amorphous Si2N2O whose surface holds 1.7 NH2, 3.4 OH and 3.4 NH per square nanometre, recoil ejection of H from the surface, H atom 1.06 Å below the topmost atom, with 1 H-O bond to the surface, recoil along the outward surface normal, 1.18 nm² cell, 0 K by r²SCAN molecular dynamics (remark: not checked against measurements; a learned potential made the glass) → estimated outward translational energy of the desorbed H atom after a recoil of 7.368 eV 0.01 eV, estimated outward translational energy of the desorbed H atom after a recoil of 7.773 eV 0.54 eV